DFT results

Formula  Space group  Functional  Result
MgPd₅P₂  Immm, orthorhombic  r2SCAN meta-GGA  real dielectric function ε1(633 nm) -4.9; imaginary part of the dielectric constant at a wavelength of 633 nm 15
Fr₂NaAl₃F₁₂  R3̄m, rhombohedral  r2SCAN meta-GGA  E_f -3.65 eV/atom
YFeNi₄  Cmmm, orthorhombic  r2SCAN meta-GGA  colour parameter L* 81; CIELAB red-green coordinate a* 1; CIELAB yellow-blue coordinate b* 0.00; chroma (C*ab) 1
TiOBr  Pmmn, orthorhombic  HSE06 hybrid DFT  max abs(m) in Ti atomic spheres 0.68 μ_B
La₆Te₃SeS₂  C2/m, monoclinic  r2SCAN+rVV10  Im ε_inter at ħω = 3 eV 4.1; Im ε_inter at ħω = 5 eV 7.6
NaCu₂CmF₈  I422, tetragonal  r2SCAN meta-GGA  NN Cu–F separation 1.89 Å; Cm–F nearest-neighbor distance 2.36 Å; NN Na–F separation 2.41 Å
Al₂S₃  R3̄c, rhombohedral  r2SCAN meta-GGA  electron effective mass in the ab plane 0.56 m_0; electron m* (∥ c) 0.39 m_0
YMn₄P₂  P4₂/mnm, tetragonal  r2SCAN meta-GGA  DOS(EF) 0.63 per eV per atom